With ωB97M-V/SMD//B3LYP-D4, we obtain for Si-H bond oxidation by H₂O₂ with F⁻ ions in aqueous solution, SiH(GeH₃)₂-H cluster model of SiGe (1 mol dm⁻³ preassociated etchant, 3 further water molecules treated explicitly, oxidation in more than one elementary step) (remark: this method missed its lab check) a gas-phase electronic component of the free-energy barrier at 25 °C of 17.1 kJ mol⁻¹, a ΔΔG‡_solv (continuum model, 25 °C) of 74.4 kJ mol⁻¹, a zero-point component ΔE_ZPE of the Gibbs activation energy at 25 °C of -9.1 kJ mol⁻¹, a thermal enthalpy contribution to the Gibbs free energy of activation at 25 °C of 1.5 kJ mol⁻¹ and an activation entropy term −TΔS‡ at 25 °C of 48.0 kJ mol⁻¹.
Calculations on a Si atom (bonded to C and 3 Cl, and to N of the surface) of intact adsorbed SiMeCl3 on bare, unpassivated (100) TiN (coverage 0.86 × 10¹⁴ cm⁻²) with r2SCAN ΔSCF on r2SCAN+rVV10 geometries (remark: its lab check passed, but had no case like this; at best metastable, as a reacted form is lower) yield a Si 2p3/2 core-level binding energy relative to E_F (calibrated against one experimental peak) of 102.44 eV.
With HSE06 on r2SCAN geometries, we obtain for V on Si's site at the C core of the Lomer edge dislocation in SiC (F-43m) (Burgers vector 1/2⟨110⟩, line along ⟨110⟩, glide plane (001), core structure: 5/7 ring, one defect per 12.3 Å of line) (remark: the same calculation in r2SCAN missed its lab check in Si; may be much too strong, as the cell's other dislocations add to the shear; the crystal between the cell's cores is strongly sheared) a binding energy to the dislocation (positive = attractive) at a Fermi level 0.34 eV above the VBM of 0.49 eV and a binding energy to the dislocation (positive = attractive) at a Fermi level 2.18 eV above the VBM of 1.82 eV.
With DD-RSH-CAM, we obtain for the Siᵢ defect in monoclinic arsenic selenide (As₂Se₃) (C2/m) (remark: a lower state may be missing; this method missed its lab check) a (2+/0) thermodynamic transition level above the valence band edge of 0.67 eV and a (2+/0) thermodynamic transition level below the conduction band edge of 0.27 eV.
Calculations on an N atom (bonded to 2 C and Hf, and to Si of the surface; one of 2 alike) of intact adsorbed HfCp(NMe2)3 on clean β-Si₃N₄(0001) slab (coverage 0.67 × 10¹⁴ cm⁻²) with PBEsol ΔSCF on r2SCAN+rVV10 geometries (remark: its lab check passed, but had no case like this; the surface is metastable, as it has a lower form; partly dissociated, with a bond stretched by over 18%; at best metastable, as a reacted form is lower) yield an E_B(N 1s) (adsorbate-free surface E_vac = 0, calibrated to one experimental line) of 404.91 eV and a XPS chemical shift of N 1s from the substrate component of 2.10 eV.
With r²SCAN, we obtain for Ga interstitial near the amorphous Al₂O₃/amorphous InGaZn₄O₇ interface (depth 0.2 Å in amorphous Al₂O₃ measured from interface 1, bonds to 4 O in the +3 charge state and to 3 O and 2 Zn in the +1 state) (remark: one site in one model; includes a wider rearrangement of the stack; the defect moves or rebonds away from this site; not converged with the cell's size; its depth differs with its charge; the same calculation in HSE06 missed its lab check) an effective correlation energy U_eff at charge state +2 of -0.94 eV.
With ωB97X-D3(BJ), we obtain for the B(CH₂CH₃)₂(CH₃) + Zn(C₂H₅)₂ → B(CH₂CH₃)₃ + Zn(C₂H₅)(CH₃) TS (ligand exchange, gas phase) (spin multiplicity 1, reaction step 2/2) an unsigned imaginary frequency ν_i of 199 cm⁻¹, a B···Zn separation in the additional bonding contact between the reactants of 2.27 Å, an order of the additional boron-zinc bond between the two reacting species from Mayer analysis of 0.14 and a total Hirshfeld charge of the reactant 1 fragment of -0.20 e.
Calculations on a surface Ir atom (bonded to 9 Ir, and to Si of the adsorbate; 0.1 Å above the adsorbate-free surface's top heavy atom) beside reacted SiH2(NHtBu)2 (split into C8H20N2Si (on Ir) and 2 × H (on Ir)) on adsorbate-free Ir(111) (coverage 0.63 × 10¹⁴ cm⁻²) with PBEsol ΔSCF on r2SCAN+rVV10 geometries (remark: its lab check passed, but had no case like this; other products may be lower) yield an Ir 4f7/2 core-level binding energy relative to E_F (calibrated against one experimental peak) of 60.42 eV and a XPS chemical shift of Ir 4f7/2 from the substrate component of -0.39 eV.
Calculations on Si–Si scission by NH₂O⁻(aq) at Si(OH)₂-Si in a Si(100) cluster model (edge site, H-terminated Si10 cage) (3 additional explicit water molecules, 1 M etchant, associative mechanism) with ωB97M-V/SMD//B3LYP-D4 (remark: this method missed its lab check) yield a gas-phase electronic component of the free-energy barrier at 25 °C of 14.8 kJ mol⁻¹, a ΔΔG‡_solv (continuum model, 25 °C) of 23.6 kJ mol⁻¹, a zero-point component ΔE_ZPE of the Gibbs activation energy at 25 °C of -1.0 kJ mol⁻¹, a thermal enthalpy contribution to the Gibbs free energy of activation at 25 °C of -4.4 kJ mol⁻¹ and an activation entropy term −TΔS‡ at 25 °C of 10.6 kJ mol⁻¹.
With r²SCAN, we obtain for polar orthorhombic (Pca21) Hf0.75Zr0.25O2 with Ga on 6.25% of the cation sites and compensating vacancies on 1.56% of the O sites (stress-free, one quasi-random Hf23Zr7Ga2O63 cell, uniform polarization reversal with oxygen crossing the cation planes, through Pbcm) (remark: not checked against measurements) an energy barrier to polarisation reversal, ΔE_b of 159.5 meV per formula unit, a reaction energy of polarization switching, E_final − E_initial, without dopant rearrangement of 5.3 meV per formula unit and a ½ΔP on switching, c-axis component of 72.4 μC/cm2.
With r2SCAN-D4//ωB97X-D3(BJ), we obtain for gaseous SeCl(NHtBu) (name: (tert-butylamido)chloroselenium) (remark: not checked against measurements; the ion is at best metastable) an AIE of 7.91 eV.
With PW6B95-D3(BJ)//ωB97X-D3(BJ), we obtain for the gas-phase formation of SiHI₂OOH and H₂ from SiH₂I₂ and H₂O₂ by protonolysis (remark: the same calculation in ωB97M-V missed its lab check on activation energies) a ΔH‡(298 K) relative to separated reactants on the singlet surface of 129.4 kJ mol⁻¹.
With r2SCAN+rVV10, we obtain for polar orthorhombic (Pca21) Hf₀.₅Zr₀.₅O₂ with Se on 6.25% of the anion sites (fully relaxed, single Hf₁₆Zr₁₆O₆₀Se₄ SQS) an effective coordination number of Hf of 6.3, an average bond length of Hf of 2.140 Å, an effective coordination number of Zr of 6.3, an average bond length of Zr of 2.160 Å, an effective coordination number of O of 3.3 and an average bond length of O of 2.145 Å.
Calculations on dissolved Li in Hf (P63/mmc) with r²SCAN (remark: this method missed its lab check on differences between solutes) yield an equilibrium vacancy-mechanism diffusion activation energy Q, measured from its lowest-energy site of 3.43 eV.
With HSE06 (relaxed in HSE06), we obtain for a single F-for-O substitution in a low-density model of amorphous InGaZnO₄ at 5.53 g/cm³ (O site, original bond lengths 1.83 Å (Ga), 1.98 Å (Zn), 2.16 Å (In), 2.49 Å (Zn)) (remark: a learned potential made the glass; not checked against measurements; one site in one model) a Fermi level, counted upwards from the conduction band minimum, at which the ion takes two electrons and parts into a neutral O vacancy and a distant ion (charge +1) of 0.54 eV.
Calculations on the etch step *RuF4 + *F → RuF5(g) (the Ru is an adatom, and takes F from the terrace) on Ru(101̄0) with 1.1 F/nm² on the terrace (0.92 nm^2 surface supercell) with r2SCAN+rVV10 (remark: its electronic state is in doubt; other bonds change too; r2SCAN+rVV10's magnetism here may be an artefact) yield a net Bader charge on the reacting F atom at the saddle point of -0.62 e.